First-principles data

bilayer of GaSe-type Ga2SSe (S-Ga-Ga-Se from the bottom) on HfS2 midway between AbC AbbA and AbC BccB stacking, stacking notation starts at the bottom, capitals mark anions, common in-plane lattice imposed on the layers | optB86b-vdW (remark: not checked against measurements) | electrostatic potential step Δφ across the slab (vacuum above minus below): 277.0 mV
a bilayer of SnSSe (Se-Sn-S from the bottom) on ZrSe2 in AbC AbC stacking, sites lettered from the bottom, anions in capitals, strained to a common lattice | HSE06-D3(BJ) on r2SCAN+rVV10 geometries (remark: not checked against measurements) | electrostatic potential step Δφ across the slab (vacuum above minus below): -310.8 mV